formula; symmetry; system; functional; remark; result
Sr4C13P2; P-3; -; r2SCAN+rVV10; -; intermediate-to-maximum principal plasma frequency ratio 1
Sr3In2Ge; Cmcm; -; r2SCAN+rVV10; -; "spectral width of the hyperbolic region 0.53 eV; CIELAB chroma C*_ab 1; L* 74; CIE a* -1; CIELAB b* 0.00; lowest plasma energy E_p over electric-field directions 0.98 eV"
NbCuBe4; F-43m; -; r2SCAN meta-GGA; -; "crystallographic density D_x 5.13 g/cm³; decomposition energy ΔE_d (compound minus competing phases) 250 meV per atom; cohesive energy per atom 4.23 eV atom⁻¹; N(E_F) 0.17 per eV per atom"
rhombohedral PbZrO3; R3m; -; DFT-LDA; -; formation energy from the elements -2.8 eV atom⁻¹
Na5Zr2F13; C2/m; -; r2SCAN meta-GGA; -; low-frequency dielectric constant 7
V6Si5; Ibam; wavelength: 633, thickness: 10; r2SCAN meta-GGA; -; "CIELAB b* 3; CIELAB chroma C*_ab 3; planar-surface α_s 45 %; light transmittance τ_v of a layer of thickness 10 nm under daylight illumination 22 %; spectral width of the hyperbolic region 0.00 eV; absolute reflectance anisotropy between polarizations at 633 nm 3 points"
NaSbO3; Fd-3m; -; r2SCAN meta-GGA; -; net magnetization 0.0 Bohr magnetons per atom
kesterite-type Cu2ZnGeS4; -; -; r2SCAN+rVV10; without LO-TO splitting; top zone-centre optical mode 373 1/cm
In2TiO5; Imm2; -; GGA-PBE; -; mean atomic volume 14 A^3/atom
Cu2SbAsS4; P21/m; -; r2SCAN meta-GGA; -; "crystallographic density D_x 4.64 g/cm³; cohesive energy per atom 3.38 eV atom⁻¹"
RbPtP; P213; -; phonons alone in r2SCAN, at 300 K; -; electron λ_mfp (300 K, r2SCAN) 10.2 nm
Pt3Cd2Zn; P4/mmm; -; r2SCAN meta-GGA; -; mean atomic volume 16 A^3/atom
La2O2Te; I4/mmm; -; r2SCAN meta-GGA; -; "effective electron mass m_n* in the direction of lowest mass 1.57 m_0; largest principal value of the conduction-band effective mass tensor 2.97 m_0; electron density-of-states effective mass 4.33 m_0; vertical energy gap from the conduction band edge to the next band up 0.12 eV; minimum energy separation to the next conduction band for states near the CBM 0.12 eV; smallest principal effective mass of holes 0.42 m_0"
LuRu2Si2; I4/mmm; -; r2SCAN, from the optical spectrum; -; Drude plasma energy ħω_p 4.67 eV
Co2Ni2BeB4; Immm; -; r2SCAN meta-GGA; -; "maximum local magnetic moment 0.67 μB; volume magnetization μ_0M 0.00 T; magnitude of the spin polarization at the Fermi level 0.0 %; energy advantage of parallel spin alignment over the best alternative arrangement -5 meV per magnetic atom"
In2Ta4O11; R-3c; -; HSE06 hybrid DFT; -; "calculated E_g^dir 2.11 eV; crystallographic density D_x 8.77 g/cm³"
Ba2Rh3Bi; R-3m; -; r2SCAN meta-GGA; -; mean atomic volume 23 A^3/atom
TaNbCCl2; P3m1; -; r2SCAN+rVV10; -; net magnetization 0.0 Bohr magnetons per atom
BaGa2Te4; Cccm; -; r2SCAN+rVV10, averaged at 300 K; -; ⟨m_h*⟩ 0.77 m_0
Tl2Sn2Te3; C2/m; -; r2SCAN+rVV10; without LO-TO splitting; top zone-centre optical mode 147 1/cm
GaBF4; I-42m; -; r2SCAN+rVV10; -; "crystallographic density D_x 2.92 g/cm³; decomposition energy ΔE_d (compound minus competing phases) 40 meV per atom; cohesive energy per atom 4.77 eV atom⁻¹"
alpha-Pt2Si; -; -; r2SCAN meta-GGA; -; phonon-limited resistivity along the most conductive direction at 300 K 3.52 μΩ·cm
ClO2F7; C2; -; r2SCAN+rVV10; -; mean atomic volume 14 A^3/atom
Hg2Mo4Te3Se5; Pm; -; r2SCAN+rVV10; without LO-TO splitting; top zone-centre optical mode 335 1/cm
half-Heusler ScNiBi; F-43m; -; r2SCAN+rVV10; -; "crystallographic density D_x 8.78 g/cm³; decomposition energy ΔE_d (compound minus competing phases) -143 meV per atom; cohesive energy per atom 4.60 eV atom⁻¹"
GaOBr; Pca21; -; r2SCAN+rVV10; -; "electron density-of-states effective mass 0.371 m_0; effective electron mass m_n* in the direction of lowest mass 0.345 m_0; largest principal value of the conduction-band effective mass tensor 0.405 m_0; vertical energy gap from the conduction band edge to the next band up 2.94 eV; m*_DOS,h 3.013 m_0; smallest principal effective mass of holes 1.07 m_0"
PdTeBr2; P-1; -; r2SCAN+rVV10; -; mean atomic volume 27 A^3/atom
Ba2ZnF6; I4/mmm; -; r2SCAN+rVV10; -; "crystallographic density D_x 5.67 g/cm³; decomposition energy ΔE_d (compound minus competing phases) -6 meV per atom; cohesive energy per atom 4.99 eV atom⁻¹"
TeOF2; P41; -; r2SCAN meta-GGA; -; formation energy from the elements -1.8 eV atom⁻¹
MoAlB MAB phase; Cmcm; -; anisotropic Eliashberg theory in r2SCAN; -; anisotropic Eliashberg T_c (r2SCAN) 0.0 K
ThPI; Pmmn; -; r2SCAN+D4; -; mean atomic volume 38 A^3/atom
LiAuS2; P42/mmc; -; r2SCAN+rVV10; -; formation energy from the elements -0.6 eV atom⁻¹